Compound; System; Method; Remark; Infrared intensity per cell for polarization perpendicular to the surface [km/mol]
α-cristobalite SiO₂(101) surface with 4.9 single silanol groups per nm²; "band of the Si-O stretch of OH bonded to Mo and Si (mixed with the bend of OH bonded to Si; motion of the slab's own bonds; 2 modes per cell) at the reacting site after the step Mo(CO)6 → Mo(CO)5* + CO, cell area 1.6 nm²"; r2SCAN+rVV10; "not checked against measurements; the product may have lower forms"; 130